Simulation summary

Crystal & Case & Method & Remark & Overall reaction energy, normalized per atom removed [eV] \\
\hline
α-AlF$_3$(01$\bar{1}$2) with one extra AlF$_3$ formula unit & reaction Al* + 3 F* + THF(g) → AlF3(THF)(g) at the added Al atom (originally bonded to 5 F), surface area of 1.92 nm² per cell & HSE06-D3(BJ)//r2SCAN+rVV10 & not checked against measurements & 1.51 \\